Computed values

Within DFT-HSE06, NbMgLi₅P₄ (P4̄2m) is found to have a formation energy from the elements of -0.65 eV per atom.
CaLaO₄F (Cm) was studied in DFT-HSE06, where its theoretical band gap equals 4.78 eV.
MgTiAs2O6 (P3m1) was studied in DFT-r2SCAN, where its total (electronic + ionic) dielectric constant equals 22.6.
PbCaSrSe₃ (I4mm) was studied in r2SCAN+rVV10, where its magnetic moment per atom equals 0.00 Bohr magnetons per atom.